Calculated properties

* Ba2HfO4 (I4/mmm), at 12 GPa: HSE06@PBE calculated band gap 4.91 eV
* HfTaC2 (R-3m, No. 166): LDA (VWN) calculated band gap 0.00 eV
* Ga7AsSb6 (R3m, No. 160): PET-OMat-S (machine-learned potential) average volume per atom 29.1 Å³/atom
* Ge4SiC3 (P3m1): PBE (remark: doubtful: it includes the strain energy of another functional's geometry) formation energy 1.12 eV/atom
* Cu3TaAs2I2 (Cmm2, No. 35), biaxial ε∥ = -1.5%, (010) plane: PW91 calculated Eg (direct) 0.776 eV
* HfNbCN (P4/mmm), on the lattice of TiNbCN: PBEsol bulk modulus B 442 GPa
* rhombohedral graphite (C) (R-3m), -2% biaxial strain in the (0001) plane: rev-vdW-DF2 calculated band gap 0.00 eV; vs observed: unstrained C (phase not stated): band gap = 5.4 eV
* ZrNbCN (R3m, No. 160), biaxial ε∥ = -1%, (0001) plane: PET-OMat-S (machine-learned potential) ΔE vs. the undeformed cell 3.291 meV atom⁻¹, mean in-plane stress (negative in compression) -4.673 GPa
* AuCu5Sn6 (C2/m, No. 12): TPSS near-Fermi-level density of states (DOS, window half-width ≈ 0.4 eV) 0.345 states/eV per atom
* Ge3As4 (P6_3, No. 173): PBEsol near-Fermi-level density of states (DOS, window half-width ≈ 0.4 eV) 0.153 states/eV per atom, ΔE relative to P63/m -27.93 meV atom⁻¹
* BiAsSTe2, sheet: PBE calculated band gap 0.90 eV
* HfNb2VC4 (R3m, No. 160): MACE-MPA-0 (machine-learned potential) average volume per atom 11.1 Å³/atom
* ordered Si0.5Sn0.5 (P3m1, No. 156): GFN1-xTB (tight binding) bulk modulus B 51 GPa
* NaHHf2O5 (Cm, No. 8): PBE hole effective mass (harmonic mean over directions) 1.515 m_e
* ordered ZnSe0.75Te0.25 (Pmm2, No. 25): PET-MAD-S 1.6 (machine-learned potential) formation energy -0.79 eV/atom
* CoNi2Si6 (Immm, No. 71), +1.5% uniaxial strain parallel to [100]: PBEsol near-Fermi-level density of states (DOS, window half-width ≈ 0.2 eV) 0.154 states/eV per atom, ΔE vs. the undeformed cell 1.852 meV atom⁻¹, σ (uniaxial, tension positive) 3.320 GPa